- In(NO3)3 (space group Cc): r2SCAN (remark: signs depend on the cell's orientation) SHG coefficient d$_{33}$ -2.85 pm/V, SHG coefficient d$_{12}$ -0.92 pm/V, SHG coefficient d$_{11}$ 0.71 pm/V, SHG coefficient d$_{13}$ -0.44 pm/V, SHG coefficient d$_{31}$ 0.43 pm/V, SHG coefficient d$_{32}$ -0.40 pm/V
- orthorhombic Sr$_3$SnSe$_4$ (space group Pmm2): r2SCAN (remark: signs depend on the cell's orientation) SHG coefficient d$_{31}$ -305 pm/V, SHG coefficient d$_{33}$ -63.1 pm/V, SHG coefficient d$_{32}$ -4.99 pm/V
- CuAlCl4 (space group P-42c): r2SCAN (remark: signs depend on the cell's orientation) SHG coefficient d$_{14}$ -1.07 pm/V
- ScAlCO (space group P63mc): r2SCAN (remark: signs depend on the cell's orientation) SHG coefficient d$_{33}$ -28.8 pm/V, SHG coefficient d$_{31}$ 16.2 pm/V